ThZr3Se6 (space group C2/m) | r2SCAN+rVV10 | majority-minus-minority spin polarisation of the current 0.0 % | rms Fermi velocity 4.25 10⁵ m/s | min. plasma freq. over all directions 1.61 eV | product of bulk resistivity and electron mean free path 19.5 10⁻¹⁶ Ω m² | resistivity times electron mean free path along the axis where the product is smallest 13.3 10⁻¹⁶ Ω m² | product of bulk resistivity and mean free path along the least favourable axis 65.7 10⁻¹⁶ Ω m²
tetragonal LaPd2P2 (space group I4/mmm, No. 139) | DFT (r2SCAN) | majority-minus-minority spin polarisation of the current 0.0 %
orthorhombic Y4Pt3Si (space group Pmn21, No. 31) | DFT (r2SCAN) | majority-minus-minority spin polarisation of the current 0.0 % | min. plasma freq. over all directions 0.90 eV | intraband plasma frequency maximised over crystal directions 1.93 eV | product of bulk resistivity and electron mean free path 51.2 10⁻¹⁶ Ω m² | resistivity times electron mean free path along the axis where the product is smallest 30.3 10⁻¹⁶ Ω m² | product of bulk resistivity and mean free path along the least favourable axis 105.3 10⁻¹⁶ Ω m²
Ca2Ga2Te (space group R-3m) | DFT (r2SCAN) | majority-minus-minority spin polarisation of the current 0.0 % | min. plasma freq. over all directions 1.51 eV | intraband plasma frequency maximised over crystal directions 2.74 eV | product of bulk resistivity and electron mean free path 47.3 10⁻¹⁶ Ω m² | resistivity times electron mean free path along the axis where the product is smallest 38.2 10⁻¹⁶ Ω m² | product of bulk resistivity and mean free path along the least favourable axis 89.9 10⁻¹⁶ Ω m²
Sc4Ru3Cl2 (space group I4/mmm) | r2SCAN+rVV10 | majority-minus-minority spin polarisation of the current 0.0 % | rms Fermi velocity 4.70 10⁵ m/s | min. plasma freq. over all directions 1.01 eV | product of bulk resistivity and electron mean free path 29.3 10⁻¹⁶ Ω m² | resistivity times electron mean free path along the axis where the product is smallest 21.1 10⁻¹⁶ Ω m² | product of bulk resistivity and mean free path along the least favourable axis 130.9 10⁻¹⁶ Ω m²
orthorhombic La2Zn5Pb (space group Cmcm, No. 63) | DFT (r2SCAN) | majority-minus-minority spin polarisation of the current 0.0 % | min. plasma freq. over all directions 1.85 eV | intraband plasma frequency maximised over crystal directions 3.65 eV | product of bulk resistivity and electron mean free path 27.4 10⁻¹⁶ Ω m² | resistivity times electron mean free path along the axis where the product is smallest 16.4 10⁻¹⁶ Ω m² | product of bulk resistivity and mean free path along the least favourable axis 53.2 10⁻¹⁶ Ω m²
tetragonal Ti3IrN (space group I4/mcm, No. 140) | DFT-PBE | majority-minus-minority spin polarisation of the current 0.0 % | maximum-to-median ratio of the three principal plasma frequencies 1.2
cubic Os2MnAl (space group Fm-3m, No. 225) | DFT (r2SCAN) | majority-minus-minority spin polarisation of the current 0.0 % | min. plasma freq. over all directions 2.94 eV | intraband plasma frequency maximised over crystal directions 2.94 eV | product of bulk resistivity and electron mean free path 21.1 10⁻¹⁶ Ω m² | resistivity times electron mean free path along the axis where the product is smallest 21.1 10⁻¹⁶ Ω m² | product of bulk resistivity and mean free path along the least favourable axis 21.1 10⁻¹⁶ Ω m²
tetragonal Sc5Tl3 (space group I4/mcm, No. 140) | DFT (r2SCAN) | majority-minus-minority spin polarisation of the current -9 % | min. plasma freq. over all directions 0.84 eV | intraband plasma frequency maximised over crystal directions 2.72 eV | product of bulk resistivity and electron mean free path 58.9 10⁻¹⁶ Ω m² | resistivity times electron mean free path along the axis where the product is smallest 27.3 10⁻¹⁶ Ω m² | product of bulk resistivity and mean free path along the least favourable axis 139.9 10⁻¹⁶ Ω m²
orthorhombic Nb7B4C4 (space group Immm, No. 71) | r2SCAN+rVV10 | majority-minus-minority spin polarisation of the current 0.0 % | rms Fermi velocity 5.45 10⁵ m/s | min. plasma freq. over all directions 1.79 eV | product of bulk resistivity and electron mean free path 21.0 10⁻¹⁶ Ω m² | resistivity times electron mean free path along the axis where the product is smallest 14.0 10⁻¹⁶ Ω m² | product of bulk resistivity and mean free path along the least favourable axis 69.8 10⁻¹⁶ Ω m²
tetragonal CaCo2Si2 (space group I4/mmm, No. 139) | DFT (r2SCAN) | majority-minus-minority spin polarisation of the current 0.0 %
Pr2Os3Rh3B4 (space group P6/mmm) | r2SCAN+rVV10 | majority-minus-minority spin polarisation of the current 0.0 % | rms Fermi velocity 3.50 10⁵ m/s | min. plasma freq. over all directions 2.26 eV | product of bulk resistivity and electron mean free path 17.7 10⁻¹⁶ Ω m² | resistivity times electron mean free path along the axis where the product is smallest 8.9 10⁻¹⁶ Ω m² | product of bulk resistivity and mean free path along the least favourable axis 34.8 10⁻¹⁶ Ω m²